formula & space group & case & functional & total magnetic moment per atom [μ_B/atom] \\
\hline
monoclinic Co2 Hf1 S8 Zr2 & C2/m, no. 12 & keeping the Mn$_2$HfZr$_2$S$_8$ lattice & HSE03 & 0.15 \\
tetragonal Co2 Hf1 In2 Ir2 Zr1 & P$\bar{4}$m2, no. 115 & - & PBEsol & 0.25 \\